Calculated properties

Calculations on BaNiO3-type barium zirconium selenide with rev-vdW-DF2 yield a ρ of 5.53 g/cm^3, an energy relative to the most stable decomposition products of 65 meV atom⁻¹ and a density of states at the Fermi level of 0.18 per eV per atom.
With r²SCAN+D4, we obtain for tetragonal LiLuCl4 [I4_1/a, tetragonal] a ρ of 4.15 g/cm^3 and an energy relative to the most stable decomposition products of 44 meV atom⁻¹.
Calculations on orthorhombic ZrRhSb [Pnma, orthorhombic] with r2SCAN yield a ρ of 9.15 g/cm^3, an energy relative to the most stable decomposition products of 235 meV atom⁻¹, an atomization energy per atom of 5.46 eV per atom and a density of states at the Fermi level of 0.08 per eV per atom.
With r²SCAN+D4, we obtain for orthorhombic silver sulfate [Ccce, orthorhombic] an average electron effective mass of 0.59 m_0.